DFT results

YTl2BiSe2S2 [P2/m]; LDA (remark: doubtful: it includes the strain energy of another functional's geometry); energy of mixing from YTl2BiS4 and YTl2BiSe4 in the P2/m structure: 2.062 meV/atom